{"formula": "SrZrO3", "sg": "P4/mbm", "xc": "r2SCAN", "ab-plane hole mass [mₑ]": 2.8, "m_h* (∥ c) [mₑ]": 0.96}
{"formula": "beta-USi2", "sg": "P6/mmm", "xc": "r2SCAN", "real part ε_1 of the complex permittivity for 633 nm light": -3.1, "ε″(633 nm)": 22}